RuCs3Cl6 in C2/m, monoclinic
functional: r²SCAN+rVV10
average electron effective mass: 17.00 m0

CdNa2Ge2Se6 in Cc, monoclinic
functional: r²SCAN+rVV10
average electron effective mass: 0.61 m0

HfCu2Bi2O4Se2 in I4/mmm, tetragonal
functional: r²SCAN
average electron effective mass: 0.23 m0

C10H10Br2N2O3 in P-1
functional: r²SCAN+rVV10
average electron effective mass: 4.40 m0

CrBrF6 in P21, monoclinic
functional: r²SCAN+rVV10
average electron effective mass: 12.00 m0

HfAgRbTe3 in P21/m, monoclinic
functional: r²SCAN+rVV10
average electron effective mass: 0.61 m0

GaCuRhNb in F-43m, cubic
functional: r²SCAN
average electron effective mass: 1.10 m0

Tl3CoN6O12 in Fm-3, cubic
functional: r²SCAN+U
average electron effective mass: 2.20 m0